DFT results

[r2SCAN] trigonal Mg2Cd4Se5Te (#156) (remark: without LO-TO splitting): highest zone-center phonon frequency = 299 cm-1
[r2SCAN] TaVCu6Zn4 (I4/mmm), at 5 GPa (remark: without LO-TO splitting): highest zone-center phonon frequency = 295 cm-1